Calculated properties

Crystal	Symmetry	Theory	Result
GdK3As2S8	C2/c	r²SCAN+rVV10	field gradient Vzz (Gd) -10.8 ×10²¹ V/m²; field gradient's asymmetry (Gd) 0.37; quadrupole coupling size (Gd) 331 MHz; highest NQR line (Gd) 169 MHz; field gradient Vzz (As) -4.09 ×10²¹ V/m²; field gradient's asymmetry (As) 0.12
BaZr2S4	Cmcm	r2SCAN	field gradient Vzz (Ba) 5.91 ×10²¹ V/m²; field gradient's asymmetry (Ba) 0.44; quadrupole coupling size (Ba) 33.7 MHz; highest NQR line (Ba) 17.4 MHz; field gradient Vzz (Zr) -3.42 ×10²¹ V/m²; field gradient's asymmetry (Zr) 0.78
PbK2P4O12	I-4	r2SCAN	field gradient Vzz (P) -7.98 ×10²¹ V/m²; field gradient's asymmetry (P) 0.62
MnPF	P-1	r2SCAN	field gradient Vzz (F) -5.24 ×10²¹ V/m²; field gradient's asymmetry (F) 0.41
MgRh6P4	P-6m2	r2SCAN	field gradient Vzz (Mg) -0.01 ×10²¹ V/m²
Sn6LaCa	P4/mmm	r2SCAN	field gradient Vzz (Ca) -0.02 ×10²¹ V/m²; field gradient Vzz (La) 0.75 ×10²¹ V/m²; field gradient's asymmetry (La) 0.00; quadrupole coupling size (La) 3.73 MHz; highest NQR line (La) 0.799 MHz
PbAl2Se4O12	P1	r2SCAN	field gradient Vzz (Pb) 14.2 ×10²¹ V/m²; field gradient's asymmetry (Pb) 0.22
Th3CeSr4P8	R-3m	r²SCAN+rVV10	field gradient Vzz (Th) 9.41 ×10²¹ V/m²; field gradient's asymmetry (Th) 0.05; quadrupole coupling size (Th) 708 MHz; highest NQR line (Th) 212 MHz
Ag2RbBrCl2	P21/m	r²SCAN+rVV10	field gradient Vzz (Br) 16.5 ×10²¹ V/m²; field gradient's asymmetry (Br) 0.36; quadrupole coupling size (Br) 123 MHz; highest NQR line (Br) 62.8 MHz
BiY4Te2Se	P2/m	r²SCAN+rVV10	field gradient Vzz (Bi) -2.34 ×10²¹ V/m²; field gradient's asymmetry (Bi) 0.71; quadrupole coupling size (Bi) 23.9 MHz; highest NQR line (Bi) 3.82 MHz; field gradient Vzz (Se) -1.80 ×10²¹ V/m²; field gradient's asymmetry (Se) 0.15
Pt6VTa	P4/mmm	r2SCAN	field gradient Vzz (Ta) -1.86 ×10²¹ V/m²; field gradient's asymmetry (Ta) 0.00; quadrupole coupling size (Ta) 143 MHz; highest NQR line (Ta) 30.5 MHz; field gradient Vzz (V) 1.74 ×10²¹ V/m²; field gradient's asymmetry (V) 0.00
Mg2AuBi	P4/mmm	r2SCAN	field gradient Vzz (Mg) 0.66 ×10²¹ V/m²; field gradient's asymmetry (Mg) 0.00; quadrupole coupling size (Mg) 3.17 MHz; highest NQR line (Mg) 0.952 MHz; field gradient Vzz (Bi) -22.0 ×10²¹ V/m²; field gradient's asymmetry (Bi) 0.00
SnCrO4	I-4m2	r²SCAN+U	field gradient Vzz (Cr) -9.12 ×10²¹ V/m²; field gradient's asymmetry (Cr) 0.00; quadrupole coupling size (Cr) 33.1 MHz; highest NQR line (Cr) 16.5 MHz; field gradient Vzz (Sn) 10.8 ×10²¹ V/m²; field gradient's asymmetry (Sn) 0.00
La2BaS4	Pnma	r²SCAN+rVV10	field gradient Vzz (Ba) 4.03 ×10²¹ V/m²; field gradient's asymmetry (Ba) 0.81; quadrupole coupling size (Ba) 23.0 MHz; highest NQR line (Ba) 12.7 MHz
ZnSr2Ge3	P63/mmc	r2SCAN	field gradient Vzz (Sr) 0.95 ×10²¹ V/m²; field gradient's asymmetry (Sr) 0.00; quadrupole coupling size (Sr) 7.00 MHz; highest NQR line (Sr) 1.17 MHz; field gradient Vzz (Zn) 11.5 ×10²¹ V/m²; field gradient's asymmetry (Zn) 0.00
Ca4Ba5	I4/mmm	r2SCAN	field gradient Vzz (Ca) 0.87 ×10²¹ V/m²; field gradient's asymmetry (Ca) 0.71; quadrupole coupling size (Ca) 0.854 MHz; highest NQR line (Ca) 0.173 MHz